DFT results

RbCaSbBr₆ in P3̄1m | hybrid DFT (HSE06) | theoretical band-gap energy 1.76 eV
Cs₃SnSb₃ in Cm | MACE-MPA-0 (machine-learned potential) (remark: without LO-TO splitting) | ω_max(Γ) 145 cm^-1
NaCoRhF₆ in P312 | PET-OMat-S (machine-learned potential) | VRH shear modulus G 18.38 GPa | Young's modulus E in the Hill approximation 47.45 GPa | c11 84.91 GPa | c12 39.88 GPa | c13 24.51 GPa | c33 35.40 GPa
Ti₃S₅Se in P3m1 | DFT (LDA) | DOS within ~0.2 eV of E_F 0.650 states/eV per atom
S in C2/m, at 8 GPa | r2SCAN+D3(BJ) | longest S–X distance (X = first-shell neighbor) 1.862 angstrom | volumetric strain -22.06 %
Sc₃CuSiSe₇ in P6₃ | N12 | theoretical band-gap energy 1.21 eV
ilmenite CdSnO₃ in R3̄, +1% uniaxial strain parallel to [112̄0] | DFT-PBEsol | total energy per atom referenced to zero strain 0.675 meV/atom | uniaxial tensile stress (negative in compression) 1.682 GPa
AuAg₂Sn₂ in Pmma | TM (remark: doubtful: it includes the strain energy of another functional's geometry) | ΔE_f 0.00 eV per atom